Simulation summary

[rev-vdW-DF2] Pt in place of one Si atom 0.4 Å below the Si-terminated NbSi2(10-12) surface: Pt height above the topmost atoms of the clean surface = -0.20 angstrom, Δr(Pt) relative to the lattice site = 0.26 angstrom, distance between Pt and the closest Si atom = 2.56 angstrom, distance between Pt and the closest Nb atom = 2.70 angstrom, q_Bader(Pt) = -0.97 e, max. host atom displacement = 0.54 angstrom
[rev-vdW-DF2] Pt in place of one Ti atom 4.5 Å below the Ti(0001) surface (remark: magnetic, but relaxed without spin): Pt height above the topmost atoms of the clean surface = -4.52 angstrom, Δr(Pt) relative to the lattice site = 0.01 angstrom, distance between Pt and the closest Ti atom = 2.79 angstrom, q_Bader(Pt) = -2.35 e, max. host atom displacement = 0.24 angstrom
[rev-vdW-DF2] Pt in place of one Si atom 0.5 Å below the Si-terminated tetragonal WSi2(112) surface: Pt height above the topmost atoms of the clean surface = -0.15 angstrom, Δr(Pt) relative to the lattice site = 0.38 angstrom, distance between Pt and the closest Si atom = 2.37 angstrom, distance between Pt and the closest W atom = 2.79 angstrom, q_Bader(Pt) = -1.10 e, max. host atom displacement = 0.35 angstrom
[rev-vdW-DF2] one Pt atom filling a single Si vacancy 0.6 Å beneath the Co/Si-terminated (100) facet of CoSi: Pt height above the topmost atoms of the clean surface = -0.52 angstrom, Δr(Pt) relative to the lattice site = 0.13 angstrom, distance between Pt and the closest Co atom = 2.40 angstrom, distance between Pt and the closest Si atom = 2.57 angstrom, q_Bader(Pt) = -0.65 e, max. host atom displacement = 0.18 angstrom
[rev-vdW-DF2] Al/Co-terminated CoAl(110) with one Al atom 4.1 Å below the surface replaced by Pt (remark: run without spin, though it may be magnetic): Pt height above the topmost atoms of the clean surface = -4.08 angstrom, Δr(Pt) relative to the lattice site = 0.04 angstrom, distance between Pt and the closest Co atom = 2.51 angstrom, distance between Pt and the closest Al atom = 2.79 angstrom, q_Bader(Pt) = -1.21 e, max. host atom displacement = 0.10 angstrom
[rev-vdW-DF2] Pt in place of one Ti atom 1.8 Å below the Si-terminated C54-TiSi2(111) surface, axes a < b < c (remark: the clean surface is partly reconstructed): Pt height above the topmost atoms of the clean surface = -2.18 angstrom, Δr(Pt) relative to the lattice site = 0.43 angstrom, distance between Pt and the closest Si atom = 2.45 angstrom, q_Bader(Pt) = -1.22 e, max. host atom displacement = 0.38 angstrom
[rev-vdW-DF2] Pt_Mo in Mo3Si(110) (Si-terminated, site depth 4.1 Å): Pt height above the topmost atoms of the clean surface = -4.11 angstrom, Δr(Pt) relative to the lattice site = 0.09 angstrom, distance between Pt and the closest Mo atom = 2.55 angstrom, distance between Pt and the closest Si atom = 2.71 angstrom, q_Bader(Pt) = -1.05 e, max. host atom displacement = 0.13 angstrom
[rev-vdW-DF2] Pt_Ru in RuAl(100) (Al-terminated, site depth 4.3 Å): Pt height above the topmost atoms of the clean surface = -4.29 angstrom, Δr(Pt) relative to the lattice site = 0.01 angstrom, distance between Pt and the closest Al atom = 2.63 angstrom, distance between Pt and the closest Ru atom = 2.97 angstrom, q_Bader(Pt) = -2.11 e, max. host atom displacement = 0.06 angstrom
[rev-vdW-DF2] single Pt dopant replacing a host atom 2.1 Å under the Cu(111) surface: Pt height above the topmost atoms of the clean surface = -2.04 angstrom, Δr(Pt) relative to the lattice site = 0.02 angstrom, distance between Pt and the closest Cu atom = 2.58 angstrom, q_Bader(Pt) = -0.61 e, max. host atom displacement = 0.07 angstrom
[rev-vdW-DF2] substitutional Pt at a top-layer Si site of the Si-terminated ZrSi2(021) surface, axes c < a < b: Pt height above the topmost atoms of the clean surface = 0.06 angstrom, Δr(Pt) relative to the lattice site = 0.16 angstrom, distance between Pt and the closest Si atom = 2.40 angstrom, distance between Pt and the closest Zr atom = 2.82 angstrom, q_Bader(Pt) = -1.18 e, max. host atom displacement = 0.06 angstrom
[rev-vdW-DF2] Ni-terminated δ-Ni2Si(100) with Pt substituted for one first-layer Ni atom, lattice constants ordered b < a < c (remark: run without spin, though it may be magnetic): Pt height above the topmost atoms of the clean surface = 0.19 angstrom, Δr(Pt) relative to the lattice site = 0.20 angstrom, distance between Pt and the closest Si atom = 2.37 angstrom, distance between Pt and the closest Ni atom = 2.60 angstrom, q_Bader(Pt) = -0.97 e, max. host atom displacement = 0.06 angstrom
[rev-vdW-DF2] Pt in place of one Si atom 4.5 Å below the Si-terminated hexagonal MoSi2(10-11) surface: Pt height above the topmost atoms of the clean surface = -4.52 angstrom, Δr(Pt) relative to the lattice site = 0.05 angstrom, distance between Pt and the closest Si atom = 2.50 angstrom, distance between Pt and the closest Mo atom = 2.68 angstrom, q_Bader(Pt) = -1.21 e, max. host atom displacement = 0.19 angstrom
[rev-vdW-DF2] Pt in place of one Pd atom 4.5 Å below the Pd(111) surface: Pt height above the topmost atoms of the clean surface = -4.50 angstrom, Δr(Pt) relative to the lattice site = 0.01 angstrom, distance between Pt and the closest Pd atom = 2.75 angstrom, q_Bader(Pt) = -0.15 e, max. host atom displacement = 0.02 angstrom
[rev-vdW-DF2] Pt in place of one Si atom 4.2 Å below the Si-terminated TaSi2(10-12) surface: Pt height above the topmost atoms of the clean surface = -4.02 angstrom, Δr(Pt) relative to the lattice site = 0.13 angstrom, distance between Pt and the closest Si atom = 2.50 angstrom, distance between Pt and the closest Ta atom = 2.70 angstrom, q_Bader(Pt) = -1.29 e, max. host atom displacement = 0.25 angstrom
[rev-vdW-DF2] Pt placed in a single Ti vacancy 4.2 Å below the γ-TiAl(110) surface with Al termination, Miller indices refer to the four-atom cell: Pt height above the topmost atoms of the clean surface = -4.06 angstrom, Δr(Pt) relative to the lattice site = 0.10 angstrom, distance between Pt and the closest Al atom = 2.75 angstrom, distance between Pt and the closest Ti atom = 2.78 angstrom, q_Bader(Pt) = -2.51 e, max. host atom displacement = 0.11 angstrom
[rev-vdW-DF2] one Pt atom filling a single Si vacancy 4.9 Å beneath the Ni/Si-terminated (111) facet of NiSi, lattice constants ordered b < a < c: Pt height above the topmost atoms of the clean surface = -4.71 angstrom, Δr(Pt) relative to the lattice site = 0.26 angstrom, distance between Pt and the closest Si atom = 2.45 angstrom, distance between Pt and the closest Ni atom = 2.54 angstrom, q_Bader(Pt) = -0.72 e, max. host atom displacement = 0.48 angstrom
[rev-vdW-DF2] Pt_Ta in Al3Ta(110) (Al-terminated, site depth 1.3 Å): Pt height above the topmost atoms of the clean surface = -1.44 angstrom, Δr(Pt) relative to the lattice site = 0.18 angstrom, distance between Pt and the closest Al atom = 2.51 angstrom, q_Bader(Pt) = -2.54 e, max. host atom displacement = 0.18 angstrom
[rev-vdW-DF2] Pt in place of one Rh atom in the top plane of the Rh(111) surface: Pt height above the topmost atoms of the clean surface = 0.07 angstrom, Δr(Pt) relative to the lattice site = 0.07 angstrom, distance between Pt and the closest Rh atom = 2.71 angstrom, q_Bader(Pt) = -0.32 e, max. host atom displacement = 0.02 angstrom
[rev-vdW-DF2] single Pt dopant replacing a host atom 1.5 Å under the W(100) surface: Pt height above the topmost atoms of the clean surface = -1.00 angstrom, Δr(Pt) relative to the lattice site = 0.47 angstrom, distance between Pt and the closest W atom = 2.80 angstrom, q_Bader(Pt) = -1.05 e, max. host atom displacement = 0.61 angstrom
[rev-vdW-DF2] single Pt dopant replacing a host atom 3.0 Å under the Mo(100) surface: Pt height above the topmost atoms of the clean surface = -3.03 angstrom, Δr(Pt) relative to the lattice site = 0.01 angstrom, distance between Pt and the closest Mo atom = 2.76 angstrom, q_Bader(Pt) = -1.17 e, max. host atom displacement = 0.22 angstrom